DFT results

When orthorhombic ordered Sn0.5Ge0.5Se2 in P2221, No. 17 (m/n superlattice, m = 4, n = 4) is calculated with hybrid DFT (HSE06), the photon energy at which the absorption coefficient reaches 10 μm⁻¹ is 2.806 eV, the optical reflectance for 589 nm light is 23.13 %, the refractive index at 589 nm is 2.853, the imaginary refractive index (589 nm) is 0.000, the refractive index at 193 nm is 1.793 and the imaginary refractive index (193 nm) is 1.840.

When cubic zirconium(IV) sulfide in Fm-3m, No. 225 is calculated with DFT (r2SCAN), the photon energy at which the absorption coefficient reaches 10 μm⁻¹ is 1.431 eV, the optical reflectance for 589 nm light is 35.70 %, the refractive index at 589 nm is 3.728, the imaginary refractive index (589 nm) is 0.916, the refractive index at 193 nm is 1.097 and the imaginary refractive index (193 nm) is 2.333. In the lab, ZrS2 (P-3m1) shows a refractive index of 1.74 (at 589 nm, least principal value).

When T-yttrium orthotantalate in I41/a, No. 88 is calculated with DFT (PBEsol), the photon energy at which the absorption coefficient reaches 10 μm⁻¹ is 4.765 eV, the optical reflectance for 589 nm light is 15.68 %, the refractive index at 589 nm is 2.311, the imaginary refractive index (589 nm) is 0.000, the refractive index at 193 nm is 2.654 and the imaginary refractive index (193 nm) is 0.911.

When tetragonal BaPbTi2O6 in P4mm, No. 99 (m/n superlattice, m = 1, n = 1) is calculated with DFT (PBEsol), the photon energy at which the absorption coefficient reaches 10 μm⁻¹ is 3.013 eV, the optical reflectance for 589 nm light is 23.82 %, the refractive index at 589 nm is 2.907, the imaginary refractive index (589 nm) is 0.002, the refractive index at 193 nm is 2.057 and the imaginary refractive index (193 nm) is 1.739.

When monoclinic Ba2CPNBr2 in Cm, No. 8 is calculated with hybrid DFT (HSE06), the photon energy at which the absorption coefficient reaches 10 μm⁻¹ is 3.805 eV, the optical reflectance for 589 nm light is 11.61 %, the refractive index at 589 nm is 2.034, the imaginary refractive index (589 nm) is 0.000, the refractive index at 193 nm is 2.050 and the imaginary refractive index (193 nm) is 0.553.

We ran DFT (PBEsol) on tetragonal MgCu2SnS4 in P-42m, No. 111 and found that its photon energy at which the absorption coefficient reaches 10 μm⁻¹ is 1.279 eV, its optical reflectance for 589 nm light is 24.06 %, its refractive index at 589 nm is 2.724, its imaginary refractive index (589 nm) is 0.693, its refractive index at 193 nm is 2.506 and its imaginary refractive index (193 nm) is 1.753.

When LaYAl2O6 in P4/mmm (1 + 1 superlattice) is calculated with GW (G0W0 from HSE06) (remark: doubtful: the result may have an error that comes from the set-up or the analysis), the photon energy at which the absorption coefficient reaches 10 μm⁻¹ is 6.692 eV, the refractive index at 193 nm is 2.540 and the imaginary refractive index (193 nm) is 0.028.

When tetragonal Ga2VPO8 in P-4, No. 81 (m/n superlattice, m = 1, n = 1) is calculated with DFT (PBEsol), the photon energy at which the absorption coefficient reaches 10 μm⁻¹ is 3.793 eV, the optical reflectance for 589 nm light is 8.545 %, the refractive index at 589 nm is 1.826, the imaginary refractive index (589 nm) is 0.000, the refractive index at 193 nm is 1.762 and the imaginary refractive index (193 nm) is 0.661.